| Formula | Case | Functional | Remark | Vibrational zero-point energy [eV] | Harmonic frequency [cm-1] |
|---|---|---|---|---|---|
| gaseous NiF⁻ | triplet, anion of: nickel monofluoride | ωB97X-D3(BJ) | a ground state's spin is unsure | 0.029 | 465 |